Simulation summary

Q: What does vdW-DF-cx give for HfZr3Si4 [Pm] ([100]–[010] shear strain: +2.4%)?
A: The density of states within about 0.2 eV of the Fermi level is 0.255 states/eV per atom, the energy relative to the unstrained cell is 2.558 meV/atom and the shear stress is 1.962 GPa.

Q: What does PET-OMAD-S (machine-learned potential) give for ZnCd2 [I4/mcm] (remark: without LO-TO splitting)?
A: The highest zone-center phonon is 246 cm-1.

Q: What does MACE-MPA-0+D3(BJ) (machine-learned potential) give for Y2GaInN4 [R3m] (remark: doubtful: the cell is unstable against strain in DFT)?
A: The elastic constant C44 is 52.33 GPa, the Poisson's ratio (Hill average) is 0.342, the longitudinal speed of sound in a polycrystal is 5.947 km/s, the transverse speed of sound in a polycrystal is 2.917 km/s and the elastic Debye temperature is 417.1 K.

Q: What does MACE-MPA-0 (machine-learned potential) give for TaHf2 [Fd-3m]?
A: The formation energy is 0.5 eV/atom.

Q: What does BLYP give for zinc-blende HgS?
A: The bulk modulus is 41 GPa.
In experiments on HgS (cinnabar, P3121), the bulk modulus is 19.4 GPa (diamond-anvil powder XRD).

Task: estimate the r²SCAN+rVV10 result for In2Ga2SeTe3 [Fmm2] (remark: doubtful: it includes the strain energy of another functional's geometry).
Answer: formation energy -0.4 eV/atom

Task: estimate the r²SCAN result for a sheet of NbSnTe4.
Answer: work function 5.0 eV

Q: What does r²SCAN give for K2SrV2O7 [I4/mmm]?
A: The magnetic moment is 0.0 μB/atom.

Task: estimate the LDA result for ScIn2GaO6 [R3].
Answer: formation energy -2.4 eV/atom

Q: What does GGA-PBEsol give for HfZr4O10 [I4/mmm] (biaxially strained by -1.5% in the (001) plane)?
A: The electron effective mass is 0.71 m_e.

Q: What does RPBE give for Ti3VO8 [P-4m2] (under an applied pressure of 2.5 GPa)?
A: The volume is 12 Å³/atom.

Task: estimate the GGA-PBEsol result for InAlO3 [I4/mcm].
Answer: electron effective mass 0.21 m_e